Simulation summary

[DFT-PBEsol] AsGa2In3P4 (Imm2): E_form = -0.25 eV per atom
[DFT-PBEsol] OPd2Se (Fmmm): E_form = -0.23 eV per atom
[DFT-PBEsol] GeSc2SeTe3 (Imm2): E_form = -0.89 eV per atom
[DFT-PBE] Ti4Ni3PtSi4 (P-43m): E_form = -0.79 eV per atom
[DFT-PBEsol] HfSe4Zr, sheet: E_form = -1.32 eV per atom
[r²SCAN+rVV10] N4NbTi3 (Cmmm): E_form = -1.81 eV per atom
[DFT-PBE] CdO2Zn (Pmc2_1): E_form = -1.21 eV per atom
[MACE-MPA-0 (machine-learned potential)] N3TiVZr (P3m1): E_form = -1.47 eV per atom